crystal  space group  theory  remark  excess of the least direct gap over the band gap by DD-r2SCANH [eV]
zinc selenite  Pbca  DD-r²SCANH with spin-orbit coupling  -  0.02
Rb2CuAs  Cmcm  DD-r²SCANH with spin-orbit coupling  -  0.00
GaYSrGeO6  Pc  DD-r²SCANH with spin-orbit coupling  -  0.05
Be5Cd2Hg3Te10  C2  DD-r²SCANH with spin-orbit coupling  -  0.00
AsSe2  C2/m  DD-r²SCANH with spin-orbit coupling  -  0.13
Ca3Ba2Si2N6  P-1  DD-r²SCANH with spin-orbit coupling  -  0.06
SnLi2TeO6  Pnn2  DD-r²SCANH with spin-orbit coupling  -  0.00
Cu3TaPo3Se  R3m  DD-r²SCANH with spin-orbit coupling  -  0.72
ZrZnK2Se3S  Cm  DD-r²SCANH with spin-orbit coupling  -  0.00
TaAsO5  Ama2  DD-r²SCANH with spin-orbit coupling  -  0.02
Mg4SrLi6Si2Te2Se2  R-3m  DD-r²SCANH with spin-orbit coupling  -  0.87
Sn2GaLiO6  Pnn2  DD-r²SCANH with spin-orbit coupling  -  0.00
SmLaO2I2  Pmma  DD-r²SCANH  4f levels left out  0.00
Si39C41  I-4m2  DD-r²SCANH  -  0.00
orthorhombic zinc silicon nitride  -  DD-r²SCANH with spin-orbit coupling  -  0.31
BeSiB2P4  I-4  DD-r²SCANH  -  0.03